Calculated properties

Calculations on Sr2PdPt3In4 (space group P-4m2) with r²SCAN yield a nearest neighbours (Pt–In) of 2.64 Å, a nearest neighbours (Pd–In) of 2.68 Å and a nearest neighbours (Sr–Pd) of 3.44 Å.
Calculations on orthorhombic RbCa2GaO4 (space group Cmcm, #63) with r²SCAN yield a nearest neighbours (Ga–O) of 1.82 Å, a nearest neighbours (Ca–O) of 2.31 Å and a nearest neighbours (Rb–O) of 2.87 Å.